First-principles data

IrAg (P4/nmm, #129) / r2SCAN meta-GGA / average volume per atom: 15.7 A^3/atom
SiSe₃ (Pc, #7) / r²SCAN+rVV10 / average volume per atom: 28.0 A^3/atom